Task: estimate the r2SCAN result for C(N) (next to 2 In, 2 Sc and 2 Y) in monoclinic In3N8Sc4Y (C2/m, No. 12) (1 out of 16).
Answer: lattice constant a 21.47 angstrom, unit-cell edge length b 3.276 angstrom, c-axis length 5.643 angstrom, average bond length at the dopant site (6 nearest neighbors) 2.348 angstrom and atomic volume change ΔΩ/Ω_0 0.733 %